Calculations on one H2O molecule in a-Al2SiO5 (at one cell's lowest site, centred 2.35 Å from the nearest atom of the undisturbed glass, closest contact H to O 1.55 Å) with rev-vdW-DF2 on r2SCAN+rVV10 geometries (remark: not checked against measurements; a learned potential made the glass; for the intact gas, which may also react with the glass) yield a binding energy of the dissolved species in the host (free gas as zero, negative if bound) of -1.07 eV.
With r2SCAN-D4//ωB97X-D3(BJ), we obtain for the MoCl5···Si(OCH3)(OSiH3)3 reactant complex leading to Mo(OSi(OSiH3)3)Cl4 and CH3Cl in the gas phase (doublet; second reactant: a molecular model of a methoxy group; surface modeled: silica) (remark: not checked against measurements) an enthalpy change from the free reactants at 298 K of -58.0 kJ/mol.
With r2SCAN+rVV10, we obtain for the reaction [C2HN3]H* + RuO4 → [C2HN3]ORuO2(OH)* at a full inhibitor layer of 1,2,4-triazole (bound by triazole → C2H2N3* + ½ H2; 5.6 per nm²) on clean TiN(100) (1.78 nm² cell) a transition-state Bader charge of the reacting C atom of 1.04 e and a transition-state Bader charge of the reacting H atom of 0.12 e.
With rev-vdW-DF2//r2SCAN+rVV10, we obtain for NH3 on AlN(10-10) with full OH coverage of the top Al atoms and full H coverage of the top N atoms (one per atom) (coverage 1.08 per nm², intact) (remark: not checked against measurements; the surface is metastable, as it has a lower form) a ΔE_ads (negative means binding) of -0.46 eV.
With ωB97M-V//ωB97X-D3(BJ), we obtain for gaseous As(NCO)3 (name: tris(isocyanato)arsine) an As 4p weight in the excess-electron MO of the relaxed anion of 73 %, a N 2p weight in the excess-electron MO of the relaxed anion of 11 %, an O 2p weight in the excess-electron MO of the relaxed anion of 9 %, a C 2p weight in the excess-electron MO of the relaxed anion of 6 % and a r.m.s. radius of the attached electron's orbital in the geometry-optimised anion of 2.1 Å.
Calculations on the reaction Ru(dmbd)(CO)3 → Ru(dmbd)(CO)2* + CO* (Ru(dmbd)(CO)3 = tricarbonyl(2,3-dimethylbutadiene)ruthenium) at a full inhibitor layer of butylphosphonic acid (bound by BuPO3H2 → PC4H10O3* + ½ H2; 5.4 per nm²), less one molecule per cell, on bare copper(111) (1.48 nm² cell, gas at 10 Pa) with transition-state theory on optB88-vdW//r2SCAN+rVV10 (remark: not checked against measurements; a higher saddle may lie on the way; from a constrained structure, not a true saddle; the inhibitors move aside, over an unknown barrier; the product can fall back, so it assumes a further step that takes 1 s; the reference layer relaxed to a lower form; the top may be a constrained point on the way into the layer; with estimated vibrations) yield a log10(net TOF / s⁻¹) at 150 °C, without competing reactions of -33.9, a log10(net TOF / s⁻¹) at 250 °C, without competing reactions of -30.6 and a log10(net TOF / s⁻¹) at 350 °C, without competing reactions of -28.3.
With LAK on r2SCAN geometries, we obtain for an O vacancy (charge +1; the missing O was bonded to 1 In and 2 Ga; nearest metals Ga at 1.7 Å, In at 1.9 Å, Ga at 2.3 Å, In at 2.7 Å and Ga at 3.5 Å) in amorphous oxide of In and Ga in the atomic ratio 1:2 (remark: not checked against measurements; a learned potential made the glass; this form is never the stable one in HSE06) an rms width of the whole ESR spectrum from In, Ga and H hyperfine coupling of 134.6 mT, a second-moment width √M2 of the full In, Ga and H ESR hyperfine envelope omitting the nucleus with the largest share of M2 of 68.2 mT and a spin PR (fraction of the ~180-atom supercell) of 0.035.
Calculations on an O atom (bonded to 2 In, 1 Ga and 1 Zn; 3.05 Å from the defect) at an O vacancy holding two H (charge +2; as one H on metal and a hydroxyl; the missing O was bonded to 1 In, 1 Ga and 2 Zn; nearest metals In at 2.0 Å, Zn at 2.2 Å, Zn at 2.4 Å, Ga at 2.6 Å and Zn at 3.5 Å) in amorphous mixed oxide of indium, gallium and zinc in the atomic proportions 1:1:2 with LAK on r2SCAN geometries (remark: such values missed their lab check; a learned potential made the glass; includes a lasting rearrangement of the glass) yield a ¹⁷O quadrupolar coupling constant C_Q of -3.63 MHz.
With HSE06 on r2SCAN+rVV10 geometries, we obtain for a free-standing (110) film of 6 cation layers cut from tetragonal (P42/nmc) Hf0.5Zr0.5O2 (indexed on a 3.6 × 3.6 × 5.2 Å cell, Hf and Zr in alternate planes, with 1 × (3 O replaced by 2 N) on each face per 26 Å² cell) (remark: not checked against measurements; the film left that phase as it relaxed, and what it became depends on the search; the k-mesh can miss a band edge) an ionization energy (IE) on the side with the higher vacuum energy of 7.54 eV, an IE (lower-E_vac face) of 7.49 eV, an electron affinity (E_vac − EC), higher-E_vac face of 3.08 eV, an EA (lower-vacuum-level face) of 3.02 eV and a calculated E_gap (counting any surface states) of 4.47 eV.
With DFT (r2SCAN), we obtain for N on O's site in amorphous In-Zn oxide (In:Zn = 5:1) (at an O site originally bonded to In at 2.04 Å, In at 2.11 Å, In at 2.15 Å) (remark: a learned potential made the glass; not checked against measurements, and a related check on crystals missed; the RPA puts such levels lower in energy; one site in one model) a trap depth Ec − Et (+1/-1) of 0.40 eV.
With ωB97M-V//PBE0-D3(BJ), we obtain for the gas-phase reaction Fe(dmap)3 + H2O → Fe(OH)(dmap)2 + Hdmap (dmap: 1-dimethylamino-2-propoxo) (remark: not checked against measurements; the saddle lies below the separated products; the reactants first form a complex; the barrier from the reactants' complex may be much higher) a ΔH‡ (298 K), one step, relative to separated reactants of -4.3 kJ/mol, a single-step Gibbs energy of the transition state relative to separated reactants at 298 K and 1 bar of 48 kJ/mol, a single-step Gibbs energy of the transition state relative to separated reactants at 500 K and 1 bar of 83 kJ/mol and a single-step Gibbs energy of the transition state relative to separated reactants at 700 K and 1 bar of 118 kJ/mol.
With binary-encounter-Bethe (BEB) theory on Hartree-Fock orbitals with an ωB97M-V threshold, we obtain for gaseous Re(OH)4 (name: tetrahydroxorhenium) (remark: not checked against measurements; its ionization threshold is unsure; Hartree-Fock's electronic state may differ from DFT's) an electron-impact TICS at 70 eV of 11.1 Å², an electron-impact TICS at 100 eV of 11.4 Å², an electron-impact TICS at 200 eV of 9.77 Å², an electron-impact TICS at 500 eV of 6.12 Å² and an electron-impact TICS at 1000 eV of 3.81 Å².
Calculations on the C54 TiSi2(001)/TiSi2(001) interface with 6.8 Cl atoms/nm² (listed from the bottom up, close-packed rows parallel, with a the shortest axis and c the longest) with LAK + Landauer transport (remark: the same calculation in r2SCAN missed its lab check on sharp joins of pure metals; an idealized interface; a lower structure may exist) yield an areal resistance of 13.9 fΩ m², a mean electron reflection probability of 88.3 % and an area-normalized Landauer conductance of 0.06345 ×10¹⁵ S/m².
With r2SCAN+rVV10, we obtain for the reaction N-H* + B2H6 → N-B2H5* + H2 on amorphous Si3N4 with 4.3 NH2 and 4.3 NH per nm² (1.16 nm² cell) (remark: this method missed its lab check on barriers; a higher saddle may lie on the way; its edge-sharing tetrahedra may be unusually reactive; one patch of a glass that a learned potential made; other bonds change too; the saddle may be that of another motion; the slab has a lower form) an ETS − EIS, with the adsorbed state as initial state (IS) of 1.98 eV and a TS energy relative to separated reactants of 1.59 eV.
With PBE0-D3(BJ)/SMD//B3LYP-D4, we obtain for the aqueous reaction of the HF2⁻ ion with ZrF3-NHZr(OH)3 (a model cluster for the oxidised surface of zirconium nitride) that breaks the Zr–N bond (3 further explicit waters, etchant at 1 mol/L, a path on which the metal first binds the new group) (remark: this method missed its lab check; includes the metal's uptake of water; the metal may hold too few waters; forms with a further bridge, which can be much lower, were left out) a ΔG of the product complex vs. separated reactants (25 °C) of -270.3 kJ/mol.
With DFT (r2SCAN), we obtain for an O atom (neighbours In at 2.04 Å (which has 4 O), In at 2.07 Å (5 O), In at 2.07 Å (5 O); 2.55 Å from the defect) at an O vacancy holding one H (charge +1; as H on metal; the missing O was bonded to 2 In and 1 Ga; nearest metals Ga at 1.8 Å, In at 2.6 Å, In at 2.6 Å, Ga at 2.9 Å and In at 3.6 Å) in amorphous oxide of In and Ga in the atomic ratio 3:1 (remark: such values missed their lab check; a learned potential made the glass) a ¹⁷O quadrupolar coupling constant C_Q of 6.83 MHz and an asymmetry parameter η of the electric field gradient tensor of 0.40.
With HSE06 on r2SCAN geometries, we obtain for an O atom (neighbours Ga at 1.86 Å (which has 3 O), Zn at 2.02 Å (4 O), Zn at 2.10 Å (4 O), Zn at 2.16 Å (5 O); 3.2 Å from the defect) at an O vacancy (charge +1; the missing O was bonded to 1 Ga and 2 Zn; nearest metals Zn at 1.6 Å, Ga at 1.8 Å, Zn at 2.4 Å, Zn at 2.6 Å and Ga at 2.8 Å) in amorphous In-Ga-Zn oxide (In:Ga:Zn = 1:3:6) (remark: not checked against measurements; a learned potential made the glass; this form is never the stable one in HSE06) an isotropic component of the ¹⁷O hyperfine tensor of -28.0 MHz, a smallest-magnitude principal value of the ¹⁷O hyperfine tensor of -16.2 MHz, a principal value of A(¹⁷O) with the second-largest magnitude of -16.6 MHz and a principal ¹⁷O hyperfine coupling constant of largest magnitude of -51.0 MHz.
Calculations on an O atom (bonded to 2 Ga and 2 Zn; 3.20 Å from the defect) at an O vacancy (charge +2; the missing O was bonded to 1 In, 1 Ga and 1 Zn; nearest metals Zn at 2.4 Å, In at 2.5 Å, Ga at 2.8 Å, Zn at 3.1 Å and Zn at 3.3 Å) in amorphous In-Ga-Zn oxide (In:Ga:Zn = 1:3:2) with HSE06 on r2SCAN geometries (remark: such values missed their lab check; a learned potential made the glass) yield a ¹⁷O quadrupolar coupling constant C_Q of 2.11 MHz.
Calculations on single Ni atom on free-standing ML 1H-MoS2 with one empty S column with HSE06+rVV10 on r2SCAN+rVV10 geometries (remark: the same calculation in r2SCAN+rVV10 missed its lab check) yield a binding energy at the global-minimum site with respect to the free atom, positive if bound of 3.29 eV and a lowest-energy-site energy with respect to an adatom on the pristine monolayer of -0.98 eV.
With LDA on r2SCAN+rVV10 geometries, we obtain for a shorted FeCAP made of (001)-oriented Pca21 Hf0.5Zr0.5O2 and (111)-oriented, titanium-terminated TiN electrodes (8 cation planes thick, ordered alloy, rock-salt TiN strained to fit the film, abrupt single-domain model, polarization counted from cubic fluorite) (remark: not checked against measurements; the film became distorted at an interface) an internal electric field along the film normal (positive along the polarization) of -1.5 MV/cm.
With ωB97X-D3(BJ), we obtain for the reaction of IrCl(CO)3 with HCOOH to form Ir(HCOO)(CO)3 and HCl in the gas phase a r(Ir–O) for the bond formed in the first product of 2.04 Å, a Mayer bond order (MBO) of the newly formed Ir–O bond in the first product of 0.55, a Hirshfeld atomic charge of iridium in product 1 of 0.06 e, a H-Cl distance (new bond, second product) of 1.28 Å and a H–Cl Mayer bond order in the second product (new bond) of 0.99.
With r2SCAN+rVV10, we obtain for the reaction Mo(NMe2)4 → C8H23MoN4* + H* (by C-H scission; Mo(NMe2)4 = tetrakis(dimethylamido)molybdenum) at a full inhibitor layer of (dimethylamino)trimethylsilane (bound by SiMe3(NMe2) → SiC5H14N* + ½ H2; 2.0 per nm²) on bare W(110) (1.48 nm² cell) (remark: an unconfirmed saddle) a transition-state C–H distance (reacting atoms) of 1.61 Å, a transition-state H–W distance (reacting atoms) of 1.90 Å and a transition-state C–W distance (reacting atoms) of 2.74 Å.
Calculations on the reaction Al(Me2amd)* + F* + H(Me2amd)(g) → Al(Me2amd)2* + HF(g) (Me2amd = N,N'-dimethylacetamidinate) at a top Al atom (originally bonded to 3 F and 3 O) on fluorinated α-Al2O3(0001) with 10.2 F/nm² (in a rebuilt form of the surface, 1.37 nm² cell) with ωB97M-V//r2SCAN+rVV10 (remark: not checked against measurements; the starting site has a lower form; the surface has many rebuilt forms, and lower ones may exist) yield a reaction energy for uptake of the ligand of -0.45 eV.
With hybrid DFT (HSE06), we obtain for Sc3RhC4 (space group Immm) (r2SCAN structure, axes a < b < c) (remark: the lattice has imaginary phonons at 295 K in one or more functionals) a ρ₀λ product along a (constant mean free path approximation) of 12.9 ×10⁻¹⁶ Ω m², a (ρ₀λ)_b, constant mean free path of 13.3 ×10⁻¹⁶ Ω m², a ρλ along the c axis at constant λ of 116 ×10⁻¹⁶ Ω m² and a resistivity-mean free path product ρλ in the constant-λ approximation (from the orientationally averaged conductivity) of 18.6 ×10⁻¹⁶ Ω m².